First-principles data

Q: What does r2SCAN+SOC give for the Cl(Te) defect (site 2 of 2) in LaY2In3Te6 (space group C2/m, monoclinic) (1 in 18) (remark: doubtful: it includes the strain energy of another functional's geometry)?
A: The substitution energy is -0.36 eV.

Task: estimate the AM05 result for Ni5Ge (space group Cmme, orthorhombic) (remark: doubtful: it includes the strain energy of another functional's geometry).
Answer: energy of formation -0.19 eV/atom